Simulation summary

Compound, Space group, Theory, Result
PdSBr2, "P-1, No. 2", r²SCAN+rVV10, d_NN(S–Br) 2.23 Å; d_NN(Pd–S) 2.28 Å; d_NN(Pd–Br) 2.52 Å
NaPdIO6, "P-31c, No. 163", DFT-r2SCAN, d_NN(I–O) 1.90 Å; d_NN(Pd–O) 2.00 Å; d_NN(Na–O) 2.40 Å
SrLa2SnO6, R3, DFT-r2SCAN, d_NN(Sn–O) 2.08 Å; d_NN(La–O) 2.34 Å; d_NN(Sr–O) 2.40 Å
PbSnPoSe, "R3m, No. 160", r²SCAN+rVV10, d_NN(Pb–Se) 3.01 Å; d_NN(Sn–Se) 3.11 Å; d_NN(Sn–Po) 3.15 Å
ScTi5Ga3, "P63/mcm, No. 193", DFT-r2SCAN, d_NN(Ti–Ga) 2.57 Å; shortest Sc–Sc bond length 2.80 Å; shortest Ti–Ti bond length 2.80 Å
La2ScAg, P4mm, DFT-r2SCAN, d_NN(Sc–Ag) 2.93 Å; d_NN(La–Ag) 3.37 Å; d_NN(La–Sc) 3.52 Å
Zr4CrBi2, "I4/mcm, No. 140", DFT-r2SCAN, d_NN(Zr–Cr) 2.73 Å; d_NN(Zr–Bi) 3.05 Å
V4CrMn, "P4/mmm, No. 123", DFT-r2SCAN, d_NN(V–Mn) 2.49 Å; d_NN(V–Cr) 2.50 Å
Na3Ba3As2P, "P-62m, No. 189", r²SCAN+rVV10, d_NN(Na–P) 3.05 Å; d_NN(Na–As) 3.12 Å; d_NN(Ba–P) 3.28 Å
BaPdF5, C2/c, DFT-r2SCAN, d_NN(Pd–F) 1.94 Å; d_NN(Ba–F) 2.69 Å
SrMg(CO3)2, R-3, DFT-r2SCAN, d_NN(C–O) 1.28 Å; d_NN(Mg–O) 2.07 Å; d_NN(Sr–O) 2.56 Å
Ag2GeSiTe4, "Fmm2, No. 42", r²SCAN+rVV10, d_NN(Si–Te) 2.50 Å; d_NN(Ag–Te) 2.77 Å; d_NN(Ge–Te) 2.80 Å
Cs2SrCoF6, Fm-3m, r²SCAN+U, d_NN(Co–F) 2.07 Å; d_NN(Sr–F) 2.40 Å; d_NN(Cs–F) 3.17 Å
W2Cr4Al3C3, "C2/c, No. 15", DFT-r2SCAN, d_NN(Cr–C) 1.98 Å; d_NN(W–C) 2.06 Å; d_NN(Cr–Al) 2.65 Å
LaMgGe, P4/nmm, DFT-r2SCAN, d_NN(Mg–Ge) 2.80 Å; d_NN(La–Ge) 3.25 Å
strontium mononitride, "C2/m, No. 12", DFT-r2SCAN, shortest N–N bond length 1.24 Å; d_NN(Sr–N) 2.54 Å
LiCO2Br, "Pmmn, No. 59", r²SCAN+rVV10, d_NN(C–O) 1.16 Å; d_NN(Li–O) 2.27 Å; d_NN(Li–Br) 2.62 Å
Mg3AuGa3, C2/m, DFT-r2SCAN, shortest Ga–Ga bond length 2.56 Å; d_NN(Au–Ga) 2.63 Å; d_NN(Mg–Ga) 2.71 Å; d_NN(Mg–Au) 2.77 Å
Li2PmTbTe4, P2/m, r²SCAN+rVV10, d_NN(Li–Te) 3.02 Å; d_NN(Tb–Te) 3.09 Å; d_NN(Pm–Te) 3.13 Å
Yb4Os6O19, "I23, No. 197", DFT-r2SCAN, d_NN(Os–O) 1.93 Å; d_NN(Yb–O) 2.25 Å
La4Ni2Pd, "Cc, No. 9", DFT-r2SCAN, d_NN(La–Ni) 2.74 Å; d_NN(La–Pd) 2.84 Å
Ce4MoO10, "R-3m, No. 166", r²SCAN+U, d_NN(Mo–O) 2.09 Å; d_NN(Ce–O) 2.32 Å
NaSrAlH6, F-43m, DFT-r2SCAN, d_NN(Al–H) 1.73 Å; d_NN(Na–H) 2.62 Å; d_NN(Sr–H) 2.62 Å
hexagonal MnPtGa, "P63/mmc, No. 194", DFT-r2SCAN, d_NN(Pt–Ga) 2.50 Å; shortest Mn–Mn bond length 2.79 Å
Co5Ir3, C2/c, DFT-r2SCAN, shortest Co–Co bond length 2.52 Å; d_NN(Co–Ir) 2.53 Å; shortest Ir–Ir bond length 2.56 Å
KLiWF6, C2/c, r²SCAN+U, d_NN(W–F) 1.95 Å; d_NN(Li–F) 1.97 Å; d_NN(K–F) 2.62 Å
MgFeAs2O7, "P21/c, No. 14", r²SCAN+U, d_NN(As–O) 1.66 Å; d_NN(Fe–O) 1.97 Å; d_NN(Mg–O) 2.06 Å
Mn(NH3)2Br2, "C2/m, No. 12", r²SCAN+U+rVV10, d_NN(N–H) 1.02 Å; d_NN(Mn–N) 2.18 Å; d_NN(H–Br) 2.63 Å
Ag7Al, "Fm-3m, No. 225", DFT-r2SCAN, shortest Ag–Ag bond length 2.88 Å; d_NN(Ag–Al) 2.88 Å
Ti2AsTe6, C2/m, r²SCAN+rVV10, d_NN(Ti–Te) 2.76 Å; d_NN(As–Te) 2.84 Å
AmSe, "Fm-3m, No. 225", r²SCAN+rVV10, d_NN(Am–Se) 3.00 Å
HfCrSi, "Pnma, No. 62", DFT-r2SCAN, d_NN(Cr–Si) 2.48 Å; d_NN(Hf–Si) 2.69 Å